Computed values

With DFT (PBEsol), we obtain for ordered W₀.₆Mo₀.₄ (Fmmm) ((001) plane strained biaxially by -1%) a volume per atom of 15.4 A^3/atom. With MACE-MPA-0 (machine-learned potential), we obtain for Pb₄GeSeTe₄ (R3m) ((0001) plane strained biaxially by +0.8%) a strain energy per atom of 0.685 meV atom⁻¹ and an avg. in-plane stress (+ = tension) of 0.412 GPa. Calculations on Sc₃BiSe₂Te₄ (R3m) with optB88-vdW yield a me* of 0.74 m_0. Calculations on NaBiS2 (I41/amd) with DFT (PBE) yield a mass density of 5.133 g/cm^3, an avg. NN distance rNN of 2.832 Å, a length of lattice vector a of 5.689 Å, a unit cell dimension c of 11.84 Å and a closest interatomic contact involving bismuth of 2.826 Å.